Computed values

monoclinic C16H28CuN2O2 [C2/c, No. 15]; r²SCAN+D3(BJ); a 11.03 Å; b-axis length 9.628 Å; c-axis length 15.94 Å; D_calc 1.357 g/cm³; mean nearest-neighbour distance 1.140 Å; interaxial angle β in the conventional cell 96.04 deg
tetragonal Zr2AgNi3In2 [P-4m2, No. 115], +1.5% uniaxial strain along [001]; r²SCAN; a 4.460 Å; c-axis length 6.608 Å; D_calc 8.795 g/cm³; mean nearest-neighbour distance 2.736 Å; smallest first-neighbour distance of nickel 2.697 Å; maximum first-shell bond length around nickel 3.304 Å
orthorhombic Rh3Co5 [Pmm2, No. 25]; GGA-PBEsol; a 2.589 Å; b-axis length 8.201 Å; c-axis length 4.414 Å; D_calc 10.69 g/cm³; mean nearest-neighbour distance 2.480 Å
monoclinic HfVSe4 [P21/m, No. 11], spins ferromagnetic; rev-vdW-DF2; a 8.626 Å; b-axis length 3.560 Å; c-axis length 8.772 Å; D_calc 6.722 g/cm³; mean nearest-neighbour distance 2.550 Å; interaxial angle β in the conventional cell 90.08 deg
orthorhombic GdAu2ZnAl [Cmme, No. 67]; PBE+U; a 6.147 Å; b-axis length 6.175 Å; c-axis length 10.63 Å
Pb3SnTi2O9 [P4/mmm], at 1.5 GPa; r²SCAN; a 3.985 Å; c-axis length 11.90 Å; D_calc 8.613 g/cm³; mean nearest-neighbour distance 2.128 Å; ⟨d⟩ from the Sn site to its 6 NNs 2.020 Å
orthorhombic Ta6CrOsRu4 [Immm, No. 71], at 3 GPa; r²SCAN; a 4.375 Å; b-axis length 6.393 Å; c-axis length 13.19 Å; D_calc 15.59 g/cm³; mean nearest-neighbour distance 2.680 Å; smallest first-neighbour distance of ruthenium 2.688 Å
trigonal Ba3MnSb2O6 [P-3m1, No. 164]; r²SCAN; a 5.866 Å; c-axis length 7.005 Å; D_calc 6.415 g/cm³; mean nearest-neighbour distance 2.236 Å; smallest first-neighbour distance of oxygen 2.031 Å